Relaxed structures from a DFT study of interstitial Mo in Zn2SnO4 (P4122)

They can include metastable forms and reference structures, such as a clean host or a free molecule. Learned potentials proposed many of the starting structures, and made any amorphous part.

A periodic cell (MoO64Sn16Zn32, charge +6), relaxed in r2SCAN with forces of up to 0.22 eV/Å left:
113
Lattice="6.133 6.133 -8.6148 6.133 -6.133 -8.6148 -6.133 6.133 -8.6148" pbc="T T T"
Zn 4.741 6.156 -23.71
O 6.055 4.584 -23.602
Zn 6.184 4.831 -21.596
O 4.568 6.048 -21.596
O 7.697 3.242 -21.524
Zn 4.387 7.684 -20.584
Sn 7.616 3.078 -19.46
O 2.926 4.594 -19.47
O 6.261 4.641 -19.499
O 2.906 1.591 -19.353
O 6.226 1.599 -19.358
O 9.082 1.58 -19.371
O 2.897 7.761 -19.276
Zn 4.601 4.364 -18.518
O 7.714 2.839 -17.42
O 4.631 6.26 -17.448
O 1.57 0.103 -17.268
Zn 6.159 1.346 -17.285
Sn 9.225 1.391 -17.309
Sn 3.068 1.461 -17.257
O 1.591 2.952 -17.288
O 1.536 6.198 -17.279
O 1.523 9.136 -17.313
O 4.584 0.091 -17.186
O 10.729 0.063 -17.158
Zn 0.005 1.419 -17.22
O 4.567 2.957 -17.177
Sn 2.895 7.65 -17.23
Zn 1.508 4.574 -16.152
Zn 7.603 3.639 -15.741
O 3.243 1.606 -15.189
O 9.257 1.645 -15.206
O 6.171 1.773 -15.189
O -0.106 7.716 -15.187
O 3.249 7.722 -15.228
Zn 4.79 0.07 -15.11
O -0.089 1.58 -15.136
Sn -1.459 3.068 -15.12
Sn 4.647 3.128 -15.117
O -0.126 4.591 -15.052
O 6.082 4.72 -15.052
Zn -1.39 6.14 -15.124
Sn -1.434 9.242 -15.102
O 9.324 -1.576 -15.001
O 3.211 4.641 -15.032
Zn 4.556 6.191 -14.92
Zn 1.563 1.603 -14.09
Zn 1.49 7.716 -14.008
Zn 7.689 1.523 -13.936
O 4.57 -2.937 -13.071
O 4.579 -0.043 -13.056
O -1.853 9.129 -13.074
Sn 3.088 -1.436 -13.014
O 1.611 -0.021 -12.977
O -1.59 3.188 -13.034
O 4.545 3.243 -13.049
Zn -0.003 4.784 -12.995
O -1.621 6.085 -13.025
O 4.575 6.095 -12.955
Zn 6.114 -1.365 -12.908
Sn 9.164 -1.401 -12.928
O 1.569 3.225 -12.872
Sn -3.041 4.645 -12.872
Sn 3.055 4.726 -12.933
O 1.557 6.09 -12.915
O 7.639 -2.833 -12.782
O 7.68 -0.031 -12.834
O 7.669 3.243 -12.836
Zn 6.077 4.737 -12.848
Zn 4.587 1.56 -11.932
Zn -1.483 7.607 -11.772
Zn 1.542 -0.018 -10.991
O 2.938 -1.539 -10.924
O 0.033 4.579 -10.885
O 2.943 4.569 -10.868
O 6.155 -1.512 -10.808
Zn 7.456 0.029 -10.773
Sn 7.504 3.107 -10.765
Sn 1.457 3.161 -10.837
O -3.234 4.589 -10.833
O 6.187 4.637 -10.834
Zn 1.393 6.175 -10.822
O 6.212 -4.544 -10.708
Sn 7.527 -2.997 -10.704
O 2.824 1.558 -10.731
O 6.132 1.607 -10.701
O -0.029 1.597 -10.632
Zn 4.541 -1.573 -9.702
Zn 4.584 4.646 -9.707
Zn -1.556 4.678 -9.75
Mo -0.13 1.284 -8.791
O 1.42 2.853 -8.764
Sn 3.103 1.535 -8.7
O 1.585 6.153 -8.737
O 4.527 -3.199 -8.555
O 4.461 0.072 -8.595
O 1.345 0.223 -8.594
Zn 6.068 1.346 -8.647
O -1.448 2.83 -8.611
O 4.5 2.994 -8.542
Zn 1.571 4.618 -7.546
Zn -4.613 4.651 -7.53
O -0.116 1.499 -6.849
O 3.069 1.474 -6.624
Sn -1.423 3.135 -6.483
O -2.915 4.552 -6.465
O -0.049 4.593 -6.454
O 3.052 -1.584 -6.363
Zn 1.441 0.068 -6.416
Zn 2.474 1.743 -4.687
O 1.622 -0.018 -4.421
Zn -1.51 1.601 -3.222
Zn 1.362 0.033 -2.086

A periodic cell (MoO64Sn16Zn32, charge +6), relaxed in r2SCAN with forces of up to 0.28 eV/Å left:
113
Lattice="6.133 6.133 -8.6148 6.133 -6.133 -8.6148 -6.133 6.133 -8.6148" pbc="T T T"
Zn 4.771 6.13 -23.843
O 6.073 4.614 -23.672
Zn 6.251 4.685 -21.708
O 4.636 3.296 -21.615
O 7.683 3.231 -21.384
O 4.507 6.127 -21.187
Zn 3.528 7.88 -21.222
O 3.139 4.606 -19.468
O 9.015 1.545 -19.258
O 6.017 1.845 -19.279
Sn 7.646 3.048 -19.342
O 5.98 4.756 -19.346
O 3.066 1.736 -19.232
Mo 4.862 6.244 -19.248
O 3.225 7.439 -19.243
Zn 4.542 3.35 -18.807
O 4.579 6.194 -17.449
O 7.645 0.103 -17.262
O 1.582 2.923 -17.272
O 7.68 2.971 -17.295
O 1.614 6.218 -17.275
O 1.617 9.1 -17.341
O 10.661 0.1 -17.213
Zn 6.072 1.332 -17.151
Sn 9.162 1.463 -17.177
O 4.513 -0.006 -17.114
Sn 3.014 1.375 -17.101
Sn 3.008 7.643 -17.086
O 4.529 2.806 -17.011
Zn 1.6 4.57 -16.134
Zn 7.647 4.607 -16.115
O -0.099 1.546 -15.093
O 5.99 1.558 -15.091
O 9.356 1.555 -15.071
Sn -1.401 3.124 -15.12
Zn -1.34 6.137 -15.085
O -0.028 7.731 -15.135
O 3.232 7.674 -15.076
Sn -1.407 9.216 -15.097
O 3.183 -1.602 -14.953
O 9.388 -1.498 -14.98
Zn 4.709 -0.004 -15.023
O 3.147 1.568 -15.048
Sn 4.649 3.087 -14.998
O -0.022 4.596 -15.034
O 6.04 4.602 -14.961
O 6.089 -1.557 -14.932
O 3.214 4.626 -14.941
Zn 4.721 6.155 -14.878
Zn 7.562 1.473 -14.095
Zn 1.493 1.568 -13.928
Zn 1.527 7.661 -13.93
O -1.549 3.273 -13.059
Sn 9.157 -1.511 -12.959
O -1.554 6.056 -13.025
O 4.546 -2.903 -12.926
Sn 3.085 -1.427 -12.896
O 4.563 -0.044 -12.903
O 4.558 3.263 -12.943
Zn 0.001 4.718 -12.912
Sn 3.024 4.722 -12.866
Zn 6.052 4.86 -12.885
O 4.497 6.117 -12.868
O 7.725 -2.939 -12.76
Zn 6.122 -1.351 -12.848
O 7.791 -0.028 -12.799
O 1.55 3.197 -12.758
O 1.504 6.088 -12.771
O 1.528 -0.085 -12.746
O 7.95 2.968 -12.749
Zn -1.559 7.617 -12
Zn 4.607 1.613 -11.842
O 2.936 -1.588 -10.801
O 6.242 -1.543 -10.776
O -3.216 4.519 -10.849
O 0.026 4.544 -10.766
O 2.903 4.601 -10.797
O 6.138 4.617 -10.849
O 6.217 -4.559 -10.694
Sn 7.566 -3.067 -10.697
Zn 1.769 0.03 -10.722
Zn 7.489 0.004 -10.715
O -0.046 1.387 -10.725
O 6.247 1.583 -10.69
Sn 1.463 3.139 -10.714
Sn 7.483 3.163 -10.742
Zn 1.363 6.13 -10.712
O 2.931 1.652 -10.643
Zn -1.592 4.546 -9.651
Zn 4.544 4.611 -9.68
Zn 4.622 -1.555 -9.634
O 1.538 0.128 -8.685
O 1.554 2.954 -8.664
O -4.614 6.181 -8.698
Zn 6.106 -4.73 -8.62
O 4.558 0.081 -8.553
Zn 6.126 1.359 -8.607
Sn 3.096 1.48 -8.558
O 4.536 -3.21 -8.534
O -1.517 2.829 -8.452
O 4.572 2.951 -8.529
Zn 0.16 1.516 -8.29
Zn -4.55 4.611 -7.541
Zn 1.53 4.637 -7.499
O 3.2 1.638 -6.499
O 3.181 -1.557 -6.392
O -0.085 1.54 -6.355
Sn -1.424 3.084 -6.357
Zn 1.586 1.547 -5.295
Sn 3.066 -1.415 -4.328
O 1.558 -0.084 -4.195
Zn -1.565 1.587 -3.145
Zn 1.361 0.015 -2.133

A periodic cell (MoO64Sn16Zn32, charge +5, atomic moments summing to 0.9 μB), relaxed in r2SCAN with forces of up to 0.30 eV/Å left:
113
Lattice="6.133 6.133 -8.6148 6.133 -6.133 -8.6148 -6.133 6.133 -8.6148" pbc="T T T"
Zn 4.819 6.106 -23.694
O 4.565 3.18 -21.59
O 4.595 5.998 -21.63
Sn 3.072 4.669 -21.516
Zn 6.162 4.716 -21.548
O 7.737 3.212 -21.425
Zn 4.643 7.543 -20.594
O 2.915 4.586 -19.455
Sn 7.642 3.159 -19.389
O 6.211 4.578 -19.411
O 2.916 1.608 -19.259
O 9.002 1.575 -19.257
O 3.086 7.902 -19.301
O 6.143 1.645 -19.108
Zn 4.564 4.664 -18.339
O 1.573 0.059 -17.257
O 7.676 2.918 -17.278
O 1.572 2.971 -17.287
O 1.559 6.213 -17.331
O 1.576 9.067 -17.338
O 10.687 0.046 -17.157
O 7.593 0.175 -17.153
O 4.672 0.264 -17.187
Zn -0.003 1.382 -17.212
Sn 2.978 1.483 -17.206
Mo 6.14 1.528 -17.173
Sn 9.286 1.474 -17.203
O 4.549 6.225 -17.161
Sn 3.033 7.577 -17.223
O 4.609 2.93 -17.127
Zn 1.511 4.635 -16.169
Zn 1.56 10.678 -16.161
O 6.145 1.69 -15.273
O 3.186 7.74 -15.16
O -0.056 1.583 -15.11
O 3.254 1.595 -15.142
O 9.351 1.59 -15.145
Zn -1.386 6.16 -15.081
Zn 4.741 6.184 -15.064
O -0.04 7.685 -15.128
Sn -1.395 9.183 -15.055
O 9.403 -1.57 -14.955
O 3.219 -1.534 -14.972
Sn -1.428 3.082 -15.046
Sn 4.607 3.183 -15.023
O -0.078 4.589 -15.023
O 3.141 4.616 -14.975
O 6.037 4.595 -15.021
O -0.021 10.678 -15.003
Zn 4.62 0.051 -14.931
Zn 1.526 1.589 -13.955
Zn 1.545 7.717 -14.002
Zn 7.805 1.577 -13.908
O 4.591 -2.86 -12.977
O 4.601 -0.026 -12.954
O 4.512 3.235 -12.988
Zn 0.005 4.796 -12.996
O 4.527 6.124 -12.98
Sn 3.069 -1.39 -12.894
O 7.698 -0.068 -12.88
O -1.578 3.245 -12.924
O 7.664 3.231 -12.868
Sn 3.041 4.756 -12.898
Zn 6.101 4.818 -12.901
O -1.565 6.063 -12.948
O 7.662 -2.88 -12.838
Zn 6.119 -1.358 -12.812
O 1.569 -0.026 -12.83
O 1.535 3.274 -12.812
O 1.517 6.119 -12.818
Zn -1.677 7.677 -11.881
Zn 4.578 1.598 -11.804
O -3.264 4.584 -10.91
Sn 7.546 -3.05 -10.754
O 6.185 -1.555 -10.784
O 2.967 -1.537 -10.826
Zn 7.481 -0.007 -10.76
Zn 1.364 0.051 -10.756
Sn 1.505 3.078 -10.76
Sn 7.515 3.096 -10.788
O 2.906 4.627 -10.813
O 6.163 4.601 -10.834
Zn 1.466 6.154 -10.821
O 6.175 -4.55 -10.676
O 2.929 1.59 -10.667
O 6.215 1.559 -10.731
O 0.012 1.679 -10.702
Zn -1.694 3.494 -10.588
O 0.05 4.572 -10.588
Zn 4.599 4.56 -9.67
Zn 4.6 -1.51 -9.642
O 1.56 0.087 -8.677
O 1.574 2.973 -8.68
Zn -0.531 4.679 -8.709
Zn 0.004 1.357 -8.575
Sn 3.075 1.45 -8.587
Zn 6.128 1.41 -8.616
O 4.566 -3.176 -8.512
O 4.571 0.09 -8.54
O 4.552 2.939 -8.512
O -1.564 2.961 -8.538
Zn 1.546 -1.466 -7.487
Zn 1.728 4.489 -7.409
O -0.153 4.655 -6.718
O -0.071 1.62 -6.505
O 3.2 1.602 -6.524
O 3.202 -1.571 -6.385
Sn -1.481 3.059 -6.397
Zn 1.554 1.6 -5.377
Sn 2.996 -1.375 -4.356
O 1.523 -0.003 -4.254
Zn -1.536 1.581 -3.219
Zn 1.356 0.019 -2.146

A periodic cell (MoO64Sn16Zn32, charge +6), relaxed in HSE06:
113
Lattice="6.133 6.133 -8.6148 6.133 -6.133 -8.6148 -6.133 6.133 -8.6148" pbc="T T T"
O 5.974 4.616 -23.609
Zn 4.699 6.161 -23.506
O 4.492 3.204 -21.575
Zn 6.07 4.745 -21.481
O 4.49 6.051 -21.496
O 7.662 3.185 -21.359
Zn 4.517 7.693 -20.416
O 2.868 4.543 -19.429
O 6.156 4.566 -19.376
Sn 7.55 3.151 -19.328
O 2.875 7.744 -19.259
O 2.859 1.614 -19.204
O 8.812 1.501 -19.126
O 6.066 1.616 -19.031
Zn 4.516 4.668 -18.333
O 4.627 0.167 -17.273
O 1.45 2.965 -17.283
O 1.517 6.224 -17.263
O 1.553 9.098 -17.284
O 1.511 0.104 -17.245
Mo 6.029 1.265 -17.186
Sn 2.887 1.537 -17.169
O 7.508 2.859 -17.233
O 4.518 6.237 -17.156
Sn 2.991 7.585 -17.207
O 7.443 0.182 -17.064
Zn -0.055 1.382 -17.102
Sn 9.162 1.551 -17.114
O 4.586 2.842 -17.114
Zn 1.453 4.66 -16.123
Zn 1.458 10.713 -16.116
O 6.031 1.624 -15.317
O 3.198 1.592 -15.159
O 3.192 7.755 -15.153
O 5.931 -1.432 -15.068
O 9.305 1.542 -15.12
O -0.144 1.569 -15.081
Zn 4.683 6.176 -15.128
O -0.093 7.731 -15.084
O 3.107 -1.496 -14.955
Sn -1.467 3.108 -15.016
Sn 4.598 3.155 -15.046
O -0.116 4.581 -14.969
O 3.153 4.608 -14.977
O 5.972 4.603 -14.98
Zn -1.389 6.161 -15.036
Sn -1.458 9.208 -15.023
O 9.294 -1.571 -14.94
Zn 4.537 0.044 -14.845
Zn 1.537 7.719 -13.998
Zn 1.453 1.549 -13.892
Zn 7.769 1.558 -13.841
O 4.526 -2.791 -13.062
O -1.637 3.217 -12.97
O 4.493 3.206 -13.016
Sn 2.989 -1.434 -12.852
Sn 9.136 -1.449 -12.868
Zn 6.045 -1.31 -12.871
O 4.462 -0.018 -12.882
Zn -0.053 4.741 -12.906
Sn 3.001 4.676 -12.923
Zn 6.103 4.687 -12.888
O -1.623 6.064 -12.913
O 1.536 6.072 -12.887
O 7.65 -2.954 -12.797
O 1.501 -0.077 -12.811
O 7.635 -0.081 -12.85
O 1.54 3.217 -12.784
O 7.648 3.21 -12.797
O 4.522 6.062 -12.747
Zn -1.776 7.696 -11.895
Zn 4.519 1.587 -11.753
Zn 1.375 6.141 -10.92
Zn 4.411 6.646 -10.859
O 2.889 -1.586 -10.783
O 6.147 -1.549 -10.798
O -3.256 4.564 -10.839
O 0.091 4.639 -10.754
O 2.91 4.604 -10.831
O 6.151 4.592 -10.774
Sn 7.496 -3.018 -10.733
Zn 1.32 0.05 -10.744
Zn 7.449 0.031 -10.729
O 0.025 1.632 -10.708
O 6.146 1.603 -10.669
Sn 1.422 3.09 -10.716
Sn 7.516 3.075 -10.718
O 2.873 1.615 -10.616
Zn -1.595 4.347 -9.859
Zn 4.559 -1.509 -9.653
Zn 4.565 4.356 -9.628
O 4.448 6.279 -8.856
Zn -0.072 1.4 -8.675
O 1.477 0.096 -8.609
Sn 3.017 1.407 -8.57
Zn 6.08 1.382 -8.569
O 1.521 2.919 -8.641
O 4.497 -3.188 -8.472
O 4.511 0.064 -8.505
O -1.591 2.918 -8.522
O 4.498 2.882 -8.45
Zn 1.484 -1.469 -7.446
Zn 1.491 4.36 -7.318
O 3.209 1.579 -6.521
Sn -1.546 3.182 -6.505
O 3.132 -1.614 -6.339
O -0.185 1.642 -6.172
Zn 1.689 1.524 -5.379
Sn 3.011 -1.44 -4.292
O 1.516 -0.068 -4.225
Zn -0.609 1.704 -4.165
O 0.014 1.557 -2.258
Zn 1.405 -0.013 -2.114

A periodic cell (MoO64Sn16Zn32, charge +5, net moment 1 μB), relaxed in HSE06:
113
Lattice="6.133 6.133 -8.6148 6.133 -6.133 -8.6148 -6.133 6.133 -8.6148" pbc="T T T"
O 5.978 4.611 -23.606
Zn 4.709 6.163 -23.489
O 4.492 3.204 -21.577
Zn 6.072 4.737 -21.47
O 4.495 6.047 -21.481
O 7.669 3.195 -21.372
Zn 4.517 7.704 -20.411
O 2.872 4.543 -19.433
O 6.171 4.558 -19.367
Sn 7.574 3.141 -19.338
O 2.87 7.734 -19.26
O 2.846 1.603 -19.229
O 8.822 1.499 -19.137
O 6.054 1.642 -19.068
Zn 4.52 4.649 -18.323
O 1.49 0.089 -17.255
O 4.577 0.162 -17.287
O 1.466 2.933 -17.283
O 1.52 6.216 -17.26
O 1.546 9.089 -17.286
Mo 6.042 1.374 -17.187
Sn 2.919 1.476 -17.184
O 7.557 2.88 -17.237
O 4.519 6.238 -17.16
Sn 2.993 7.586 -17.208
Zn -0.049 1.39 -17.093
Sn 9.14 1.487 -17.098
O 4.534 2.87 -17.107
O 7.502 0.17 -17.029
Zn 1.456 4.635 -16.13
Zn 1.454 10.709 -16.12
O 6.041 1.649 -15.277
O 3.188 7.75 -15.153
O 5.941 -1.451 -15.055
O 9.321 1.539 -15.095
O -0.14 1.57 -15.071
O 3.182 1.587 -15.148
Zn 4.677 6.165 -15.132
O -0.095 7.73 -15.083
O 3.108 -1.502 -14.968
Sn -1.478 3.101 -15.02
Sn 4.572 3.143 -15.034
O -0.119 4.574 -14.975
O 3.14 4.614 -14.961
O 5.958 4.593 -14.986
Zn -1.391 6.157 -15.035
Sn -1.462 9.21 -15.024
O 9.299 -1.567 -14.944
Zn 4.57 0.039 -14.911
Zn 1.534 7.712 -13.989
Zn 1.472 1.554 -13.903
Zn 7.731 1.559 -13.872
O 4.521 -2.794 -13.065
O -1.634 3.219 -12.971
O 4.482 3.213 -13.002
Sn 2.996 -1.419 -12.872
Sn 9.133 -1.447 -12.875
Zn 6.05 -1.313 -12.884
O 4.471 -0.012 -12.916
Zn -0.058 4.741 -12.895
Sn 2.99 4.688 -12.906
Zn 6.101 4.68 -12.897
O -1.624 6.069 -12.915
O 1.525 6.08 -12.856
O 7.649 -2.951 -12.798
O 1.5 -0.073 -12.814
O 7.636 -0.077 -12.849
O 1.536 3.219 -12.779
O 7.651 3.208 -12.799
O 4.52 6.061 -12.744
Zn -1.743 7.699 -11.871
Zn 4.517 1.579 -11.763
Zn 1.344 6.143 -10.859
Zn 4.41 6.659 -10.855
O 2.9 -1.578 -10.8
O 6.15 -1.56 -10.795
O -3.257 4.564 -10.834
O 0.076 4.63 -10.754
O 2.906 4.598 -10.82
O 6.15 4.581 -10.783
Sn 7.508 -3.028 -10.729
Zn 1.323 0.043 -10.742
Zn 7.449 0.024 -10.732
O 0.029 1.619 -10.708
O 6.145 1.598 -10.672
Sn 1.409 3.09 -10.711
Sn 7.521 3.071 -10.723
O 2.872 1.613 -10.618
Zn -1.6 4.49 -9.76
Zn 4.557 -1.534 -9.647
Zn 4.567 4.356 -9.632
O 4.472 6.263 -8.86
Zn -0.073 1.41 -8.675
O 1.475 0.099 -8.602
Sn 3.014 1.409 -8.571
Zn 6.079 1.372 -8.571
O 1.522 2.925 -8.64
O 4.484 -3.219 -8.473
O 4.506 0.057 -8.51
O -1.596 2.926 -8.524
O 4.502 2.878 -8.453
Zn 1.481 -1.48 -7.449
Zn 1.493 4.474 -7.398
O 3.211 1.576 -6.523
Sn -1.54 3.177 -6.509
O 3.131 -1.609 -6.335
O -0.189 1.629 -6.171
Zn 1.689 1.533 -5.381
Sn 3.016 -1.44 -4.283
O 1.512 -0.072 -4.239
Zn -0.611 1.703 -4.169
O 0.013 1.557 -2.274
Zn 1.397 -0.017 -2.123

A periodic cell (MoO64Sn16Zn32, charge +4, net moment 2 μB), relaxed in HSE06:
113
Lattice="6.133 6.133 -8.6148 6.133 -6.133 -8.6148 -6.133 6.133 -8.6148" pbc="T T T"
Zn 4.812 6.106 -23.698
O 4.553 3.176 -21.603
O 4.588 5.985 -21.627
Sn 3.071 4.663 -21.516
Zn 6.164 4.708 -21.549
O 7.749 3.214 -21.437
Zn 4.65 7.538 -20.599
O 2.921 4.577 -19.464
Sn 7.628 3.122 -19.403
O 6.225 4.565 -19.414
O 9.046 1.612 -19.254
O 3.096 7.922 -19.288
O 2.927 1.621 -19.246
O 6.206 1.611 -19.202
Zn 4.573 4.657 -18.329
O 1.578 0.086 -17.252
O 7.668 2.916 -17.282
O 1.566 2.976 -17.296
O 1.576 6.23 -17.322
O 1.587 9.073 -17.347
O 7.636 0.137 -17.225
O 10.685 0.059 -17.157
O 4.661 0.3 -17.178
Sn 2.977 1.503 -17.193
Sn 9.258 1.451 -17.208
Mo 6.122 1.576 -17.164
O 4.548 6.245 -17.166
Sn 3.044 7.589 -17.223
O 4.564 2.964 -17.105
Zn 1.513 4.633 -16.159
O 9.334 1.595 -15.154
O 6.093 1.687 -15.187
O 3.191 7.768 -15.173
O -0.078 1.589 -15.096
O 3.226 1.61 -15.14
Zn -1.395 6.146 -15.082
Zn 4.729 6.19 -15.055
O -0.056 7.685 -15.126
Sn -1.403 9.177 -15.053
O 3.232 -1.529 -14.967
Sn -1.448 3.073 -15.048
Sn 4.618 3.171 -15.012
O -0.098 4.571 -15.028
O 3.147 4.605 -14.956
O 6.022 4.61 -15.009
O -0.034 10.665 -15.011
O 9.4 -1.584 -14.948
Zn 4.655 0.084 -14.926
Zn 1.526 1.589 -13.955
Zn 1.543 7.707 -14.002
Zn 7.749 1.569 -13.935
O 4.594 -2.855 -13.001
O 4.501 3.241 -12.98
Zn 0.001 4.79 -12.999
O 4.519 6.12 -12.965
Sn 3.069 -1.395 -12.899
O 7.707 -0.081 -12.872
O 4.594 -0.041 -12.944
O -1.593 3.234 -12.94
O 7.672 3.227 -12.856
Sn 3.04 4.754 -12.894
Zn 6.098 4.821 -12.896
O -1.578 6.052 -12.949
O 7.675 -2.889 -12.826
Zn 6.122 -1.366 -12.802
O 1.576 -0.041 -12.837
O 1.538 3.273 -12.797
O 1.524 6.102 -12.818
Zn 4.583 1.594 -11.805
Zn -1.606 7.671 -11.84
O -3.269 4.576 -10.921
Sn 7.563 -3.051 -10.751
O 2.951 -1.562 -10.843
O 6.196 -1.569 -10.772
Zn 1.375 0.029 -10.752
Zn 7.488 -0.019 -10.753
Sn 1.492 3.07 -10.756
Sn 7.52 3.099 -10.793
O 2.893 4.611 -10.828
O 6.174 4.594 -10.822
Zn 1.449 6.173 -10.794
O 6.201 -4.542 -10.682
O 2.931 1.598 -10.658
O 6.234 1.564 -10.732
O 0.029 1.656 -10.71
Zn -1.701 3.494 -10.569
O 0.028 4.525 -10.595
Zn 4.588 4.572 -9.671
Zn 4.585 -1.531 -9.642
O 1.567 0.097 -8.668
O 1.594 2.967 -8.69
Zn -0.52 4.738 -8.714
Zn 6.121 -4.736 -8.599
O 4.563 0.093 -8.55
Zn 0.009 1.369 -8.574
Zn 6.128 1.407 -8.614
Sn 3.077 1.452 -8.589
O 4.539 -3.191 -8.497
O 4.55 2.938 -8.506
O -1.565 2.981 -8.538
Zn 1.528 -1.47 -7.486
Zn 1.754 4.546 -7.463
Zn -4.568 4.568 -7.547
O -0.14 4.645 -6.729
O -0.085 1.628 -6.504
O 3.202 1.6 -6.536
O 3.189 -1.585 -6.376
Sn -1.466 3.078 -6.418
Zn 1.548 1.593 -5.381
Sn 2.997 -1.385 -4.356
O 1.534 -0.016 -4.256
Zn -1.527 1.591 -3.21
Zn 1.374 0.022 -2.137

A periodic cell (MoO64Sn16Zn32, charge +3, net moment 3 μB), relaxed in HSE06 with forces of up to 0.14 eV/Å left:
113
Lattice="6.133 6.133 -8.6148 6.133 -6.133 -8.6148 -6.133 6.133 -8.6148" pbc="T T T"
Zn 4.802 6.11 -23.702
O 4.55 3.178 -21.608
O 4.584 5.99 -21.629
Sn 3.068 4.663 -21.52
Zn 6.162 4.71 -21.546
O 7.748 3.22 -21.445
Zn 4.648 7.542 -20.601
O 2.922 4.579 -19.466
Sn 7.618 3.112 -19.403
O 6.219 4.574 -19.42
O 6.223 1.604 -19.29
O 9.067 1.607 -19.268
O 3.094 7.918 -19.286
O 2.926 1.618 -19.244
Zn 4.575 4.636 -18.318
O 1.559 0.091 -17.253
O 1.561 2.972 -17.3
O 7.739 2.966 -17.31
O 1.581 6.224 -17.321
O 1.587 9.071 -17.346
O 7.667 0.119 -17.241
O 10.685 0.069 -17.156
Sn 2.989 1.492 -17.179
Sn 9.246 1.462 -17.216
Mo 6.136 1.595 -17.175
O 4.55 6.243 -17.17
Sn 3.048 7.588 -17.221
O 4.574 0.251 -17.058
O 4.541 2.98 -17.098
Zn 1.529 4.619 -16.153
O 9.328 1.604 -15.156
O 3.194 7.764 -15.174
O -0.09 1.589 -15.085
O 6.032 1.647 -15.077
O 3.167 1.654 -15.12
Zn -1.39 6.145 -15.081
Zn 4.733 6.173 -15.061
O -0.054 7.686 -15.128
Sn -1.403 9.18 -15.054
O 9.401 -1.584 -14.953
O 3.225 -1.545 -14.965
Sn -1.452 3.075 -15.047
Sn 4.63 3.144 -15.005
O -0.093 4.569 -15.028
O 6.029 4.602 -15.009
O -0.036 10.668 -15.015
Zn 4.666 0.102 -14.947
O 3.163 4.612 -14.95
Zn 1.521 1.596 -13.954
Zn 7.702 1.574 -13.962
Zn 1.547 7.712 -13.998
O 4.6 -2.861 -13.004
O 4.5 3.252 -12.964
Zn 0.003 4.794 -12.995
O -1.579 6.052 -12.954
O 4.524 6.119 -12.964
Sn 3.069 -1.399 -12.908
O 7.711 -0.078 -12.869
O 4.585 -0.048 -12.946
O -1.589 3.234 -12.935
O 7.678 3.231 -12.85
Sn 3.042 4.753 -12.89
Zn 6.101 4.818 -12.9
O 7.678 -2.892 -12.831
Zn 6.123 -1.363 -12.825
O 1.573 -0.04 -12.837
O 1.526 3.28 -12.789
O 1.53 6.1 -12.829
Zn 4.583 1.591 -11.82
Zn -1.582 7.671 -11.824
O 2.949 -1.559 -10.855
O -3.267 4.573 -10.919
Sn 7.568 -3.055 -10.754
O 6.198 -1.571 -10.783
Zn 1.375 0.025 -10.755
Zn 7.488 -0.022 -10.759
Sn 1.493 3.078 -10.75
Sn 7.521 3.098 -10.793
O 2.894 4.613 -10.825
O 6.177 4.594 -10.818
Zn 1.437 6.188 -10.791
O 6.205 -4.541 -10.69
O 2.932 1.6 -10.663
O 6.233 1.563 -10.733
O 0.028 1.66 -10.712
O 0.021 4.525 -10.581
Zn -1.699 3.498 -10.55
Zn 4.581 -1.54 -9.657
Zn 4.586 4.584 -9.671
O 1.57 0.098 -8.669
O 1.602 2.959 -8.689
Zn -0.543 4.797 -8.704
Zn 6.121 -4.727 -8.597
O 4.565 0.088 -8.557
Zn 0.012 1.37 -8.574
Sn 3.08 1.45 -8.596
Zn 6.132 1.403 -8.615
O 4.557 -3.192 -8.499
O 4.555 2.937 -8.509
O -1.559 2.977 -8.541
Zn 1.531 -1.493 -7.503
Zn -4.562 4.577 -7.547
Zn 1.758 4.559 -7.481
O -0.114 4.611 -6.715
O -0.086 1.615 -6.506
O 3.206 1.596 -6.542
O 3.195 -1.576 -6.374
Sn -1.461 3.078 -6.421
Zn 1.55 1.591 -5.385
Sn 3.001 -1.386 -4.354
O 1.539 -0.015 -4.254
Zn -1.528 1.593 -3.211
Zn 1.379 0.025 -2.13
